Simulation summary

According to DD-RSH-CAM, In-site Mg (MgIn) in In2Se3 (indium(III) selenide) in Imm2, orthorhombic (remark: further charges may be stable) has an E(0/1−) - E_VBM of 0.55 eV and an E_CBM - E(0/1−) of 0.90 eV. According to DFT-r2SCAN, diffusion of interstitial Mn in ordered ferroelectric HZO (charge state +3, unpaired electrons: 4) has a migration energy along [1 0 0] of 2.31 eV, an upper-bound migration energy Em parallel to the (0 1 0) plane of 2.55 eV and an activation barrier for 3D migration (upper bound) of 3.08 eV. According to DFT-r2SCAN, the (010) surface of Co5Si in Pmmn (ending in half a plane of CoSi over 2 Co) has a work function of 4.74 eV. According to DFT-r2SCAN, the (011) surface of La2RhN3 in Immm (ending in N over Rh) has a work function of 4.91 eV.